Within GGA-PBEsol, Cd5ZrSc4 (P4/mmm, no. 123) is found to have a B0 of 81 GPa.
Within GGA-PBEsol, FePtNi2 (P4/mmm) is found to have a B0 of 233 GPa.
ScAgSiSe4 (I-4, no. 82) was studied in PET-OMAD-S (machine-learned potential), where its B0 equals 35 GPa.
NiRu2Nb (P4/mmm, no. 123) was studied in SevenNet-0 (machine-learned potential), where its B0 equals 230 GPa.
Within PET-OMAD-S (machine-learned potential), Zn4ScHf (P6_3mc, no. 186) is found to have a B0 of 98 GPa.
Within GGA-PBEsol, Hg2SiTe4 (I-42m) is found to have a B0 of 26 GPa.
Within r²SCAN, Sc4AuAg2In (R-3m) is found to have a B0 of 91 GPa.
Pt5Mn4 (I4/mmm, no. 139) was studied in PET-OMat-S (machine-learned potential), where its B0 equals 144 GPa.